DFT results

[r²SCAN+rVV10//rev-vdW-DF2] reaction [CoCl2]2(g) → 2 CoCl2(s) (remark: this method missed its lab check, putting depositions too far uphill): reaction energy without zero-point or thermal corrections = -3.19 eV, Gibbs free energy change at 200 °C for gaseous reactants and products each at 1 bar = -1.95 eV, Gibbs free energy change at 300 °C for gaseous reactants and products each at 1 bar = -1.71 eV, Gibbs free energy change at 400 °C for gaseous reactants and products each at 1 bar = -1.47 eV
[HSE06 on r²SCAN+rVV10 geometries] (21-30)-plane 180° domain wall of wz-GaN, IDB*-type boundary kinked every 2½ cells, advancing by displacement of its kinks, biaxially strained by -2% in the plane normal to the polar axis (remark: not checked against measurements): domain wall formation energy per unit area = 396.7 mJ/m², domain-wall migration barrier per unit area = 244.9 mJ/m²
[optB88-vdW//r²SCAN+rVV10] non-crystalline SiO2 with 4.1 surface OH groups per square nanometer, reaction WF6 → WF5* + F* at a full inhibitor layer of (dimethylamino)trimethylsilane (bound by SiMe3(NMe2) + H* → SiC3H9* + C2H7N; 2.8 per nm²), surface cell area 1.45 nm² (remark: not checked against measurements; from a constrained structure, not a true saddle; includes a rearrangement of the surface; one patch of a glass that a learned potential made; the slab has a lower form): ΔE‡ relative to the separated reactants = 0.63 eV, E_a from the adsorbed state = 1.06 eV, TS energy on the inhibited surface relative to that on the uninhibited surface, each at its best site = 0.24 eV
[r²SCAN ΔSCF on r²SCAN+rVV10 geometries] bare NiSi(010), in the setting Pnma, whose b is the shortest axis, surface Ni atom (bonded to 5 Si, and to Al of the adsorbate; 0.1 Å below the adsorbate-free surface's top heavy atom) beside reacted AlMe2Cl (split into CH3AlCl (on Ni and Si) and CH3 (on Si)), coverage 0.89 per nm² (remark: its lab check passed, but had no case like this; the thin slab distorts; the surface is metastable, as it has a lower form; its calibration, in a metal, may not carry over; other products may be lower): nickel 2p3/2 electron binding energy below the Fermi level after calibration against a single experimental peak = 853.30 eV
[rev-vdW-DF2] CH3CH_ads on ruthenium (0001) (remark: this method missed its lab check): ΔE_f [CH4(g)/H2(g) reference] = 0.91 eV
[HSE06 on r²SCAN+rVV10 geometries] polar orthorhombic (Pca21) Hf0.5Zr0.5O2 with Ti on 9.38% of the cation sites, stress-free, one quasi-random Zr15Hf14Ti3O64 cell, lowest unconstrained path found for polarization reversal in 32 formula units (remark: the saddle is unconfirmed): calculated energy gap (at the transition state) = 5.06 eV
[r2SCAN] interstitial O atom in a TiN(111)/amorphous HfO2/TiN(111) structure with 5.2 O/nm² added, 1.3 Å from the outermost electrode layer at interface 2, areal density 8.6×10¹³ cm⁻² (remark: one site in one model; the defect moves or rebonds away from this site; includes a wider rearrangement of the stack; only its sign was checked against measurements): electron barrier shift (positive for an increase in effective work function) = 0.37 eV
[optB88-vdW//rev-vdW-DF2] CH3N(CH3)CH2CHNCH3* → CH3N(CH3)CH2CNCH3* + H* on the Si-terminated CoSi2(111) surface (remark: not checked against measurements): energy of reaction with all species adsorbed separately = -0.20 eV
[LAK on r²SCAN geometries] indium gallium oxide (amorphous, 1 In per 2 Ga), O vacancy (charge +1; the missing O was bonded to 3 Ga; nearest metals Ga at 2.0 Å, Ga at 2.1 Å, Ga at 2.4 Å, Ga at 2.8 Å and Ga at 3.3 Å) (remark: not checked against measurements; a learned potential made the glass; this form is never the stable one in HSE06): In, Ga and H hyperfine-induced ESR width (SD of the full spectrum about its centre) = 70.8 mT, root-mean-square width of the entire electron spin resonance spectrum arising from indium, gallium and hydrogen hyperfine interactions (neglecting the nucleus that broadens it most) = 34.0 mT, spin participation number divided by the number of atoms in the cell (N ≈ 180) = 0.047
[HSE06] diamond cubic Si (space group Fd-3m, no. 227), Au substitutional (Au(Si)), lowest-energy configuration for each charge state (remark: the spin is unsure): lowest principal value of the defect elastic dipole, q = +1, Fermi energy at the valence-band maximum (expansion positive) = -3.3 eV, intermediate principal value of the elastic dipole tensor (positive = expansive) for charge state +1, Fermi level at the VBM = -3.3 eV, largest principal value of the elastic dipole tensor in charge state +1 with the Fermi level at the VBM (positive for lattice expansion) = 11.2 eV
[HSE06 ΔSCF on r²SCAN+rVV10 geometries] hydroxylated monoclinic HfO2(-111), with 2.3 terminal OH and 2.3 bridging OH per nm², Ru atom (bonded to 7 C) of intact adsorbed tricarbonyl(2,3-dimethylbutadiene)ruthenium, coverage 0.76 per nm² (remark: not checked against measurements; less sure for a transition metal in a compound): core-level Ru 3d5/2 binding-energy shift (relative to Ru bonded to 7 C in gaseous Ru(dmbd)(CO)3) = 0.07 eV
[DD-PBE0] +2 charged peroxide defect (self-trapped holes) in amorphous indium gallium zinc oxide (In:Ga:Zn = 3:2:1), located within a few Å of an O atom contributing to the VBM, whose bonds were originally 1.89 and 1.95 Å to Zn and 2.00 Å to In (remark: a learned potential made the glass; not checked against measurements, and a related check on crystals missed; one site in one model): (2+/0) defect level below the bottom of the conduction band = 2.04 eV, (2+/0) defect level above the top of the valence band = 1.35 eV
[r²SCAN on r²SCAN+rVV10 geometries] bare Mo(110) surface, intact adsorbed TiCl4, adsorbed at an areal density of 0.89/nm² (remark: partly dissociated, with a bond stretched by over 18%; at best metastable, as a reacted form is lower): work function Φ of the adsorbate/substrate system = 4.37 eV
[r²SCAN+rVV10] bare TiN(100), bis(ethylcyclopentadienyl)ruthenium adsorbed on a full inhibitor layer of butylphosphonic acid (bound by BuPO3H2 → PC4H10O3* + ½ H2; 5.6 per nm²), less one molecule per cell,, 1.78 nm² cell: d_min(H_molecule–H_inhibitor) = 2.24 Å, z-position of the precursor Ru relative to the top heavy atom of the undisturbed layer = 2.7 Å, Q_Bader(adsorbate) = 0.01 e
[r²SCAN+rVV10] NH2/NH-terminated amorphous Si3N4 (4.3 NH2/nm², 4.3 NH/nm²), reaction N-H* + SiH3(nBu) → N-SiH2(nBu)* + H2 (SiH3(nBu) = butylsilane), surface cell area 1.16 nm² (remark: not checked against measurements; its edge-sharing tetrahedra may be unusually reactive; one patch of a glass that a learned potential made; the slab has a lower form): reaction energy from the separated reactants to the adsorbed products = -0.93 eV, reaction energy from the separated reactants to the separated products = -0.86 eV, energy cost of desorbing the volatile by-product = 0.07 eV
[r²SCAN ΔSCF] InGaZnO4 in the amorphous state, In atom (neighbours O at 2.05, 2.07, 2.21 and 2.25 Å; H at 1.84 Å; nearest metal In at 3.08 Å; 1.84 Å from the defect) at an O vacancy holding one H (charge +1; as H on metal; the missing O was bonded to 2 In and 1 Zn; nearest metals In at 2.0 Å, In at 2.2 Å, Zn at 2.6 Å, Ga at 3.4 Å and Ga at 3.6 Å) (remark: not checked against measurements; a learned potential made the glass; includes a lasting rearrangement of the glass; without the cell's charged background, about 0.2 eV higher per unit of positive charge): In 3d core-level shift (CLS) from the mean In binding energy in the pristine film = 0.50 eV
[r²SCAN+rVV10//rev-vdW-DF2] reaction Ir(acac)3* + H* → Ir(acac)2* + Hacac* on Si-terminated IrSi(011) (axes b < a < c), Hacac: acetylacetone (enol), acac: acetylacetonate (remark: the same calculation in rev-vdW-DF2 missed its lab check; only an estimate, as no saddle converged): activation barrier with respect to the separately adsorbed reactants = 2.11 eV
[ωB97M-V/SMD//B3LYP-D4] the aqueous cleavage of the Si-N bond of Si(NH2)3-NHSiH3 (a cluster model of silicon nitride) by water (helped by H2PO4⁻), 3 further explicit waters, etchant at 1 mol/L, associative path (remark: this method missed its lab check): electronic complexation energy (reactant complex minus separated reactants) = -47.1 kJ mol⁻¹, TS1 electronic energy relative to the free reactants (Si-O bond forms) = -24.7 kJ mol⁻¹, electronic energy of the first intermediate (adduct) relative to the separated reactants = -48.2 kJ mol⁻¹, electronic energy of TS2 (H transfer) relative to the separated reactants = -43.9 kJ mol⁻¹, electronic energy of the adduct intermediate IM2 with respect to the separated reactants = -86.0 kJ mol⁻¹, electronic energy of TS3 (H transfer) relative to the separated reactants = -55.9 kJ mol⁻¹
[optB88-vdW on rev-vdW-DF2 geometries] clean iridium (111) surface, ordered monolayer of the thiol C12H26S (R-SH → RS* + ½ H2, R = dodecyl) (remark: this kind of calculation missed its lab check): packing density with the lowest energy per molecule among 3.93, 4.49 and 5.24 = 3.93 molecules/nm²
[r²SCAN+rVV10] pristine W(110), reaction Zr(NMe2)4 → C8H23N4Zr* + H* (by C-H scission; Zr(NMe2)4 = tetrakis(dimethylamido)zirconium) at a full inhibitor layer of butanethiol (bound by BuSH → C4H9* + S* + ½ H2; 2.7 per nm²), less one molecule per cell,, surface cell area 1.48 nm² (remark: not checked against measurements; other bonds change too; the top may be a constrained point on the way into the layer): ΔE‡ relative to the separated reactants = -0.96 eV, TS energy on the inhibited surface relative to that on the uninhibited surface, each at its best site = 2.82 eV
[ωB97M-V/SMD//B3LYP-D4] Si-Si bond-breaking attack of HF2⁻(aq) on the SiH(SiH3)2-SiH3 cluster model of silicon, with 3 extra explicit water molecules and 1 M etchant, via an associative route (remark: this method missed its lab check; the change with temperature is unreliable): Δ‡G at 80 °C (greatest increase from the reactants or any preceding local minimum) = 116.7 kJ mol⁻¹, log₁₀(k_TST/s⁻¹) per bond (80 °C, [etchant] = 1 M) = -4.4
[PBEsol on rescaled r²SCAN geometries] Al3Ti (space group I4/mmm, no. 139), F(i) migration (remark: not checked against measurements): classical (001) in-plane migration barrier (no ZPE) = 0.20 eV, activation energy for migration in the (001) plane including r2SCAN zero-point energy = 0.18 eV
[RPBE//rev-vdW-DF2] Al(CH3CH(CH2)CH3)2(CH3CH(CH3)O) adsorbed on Al-terminated γ-TiAl(110) (remark: the same calculation in rev-vdW-DF2 missed its lab check; some starts fell apart, so it may be short-lived): surface binding energy of the adsorbate, E_b (negative if bound) = -0.29 eV, reaction energy to form it from solid aluminum and gaseous CH4, H2O and H2 = 8.07 eV
[rev-vdW-DF2//r²SCAN+rVV10] Cu(111) slab, initially bare, with F surface coverage of 1.5 atoms per square nanometre, reaction 1/2 F2(g) → F(surface), 0.66 nm² supercell (remark: r2SCAN+rVV10 missed its lab check): mean reaction energy between zero coverage and this coverage = -2.81 eV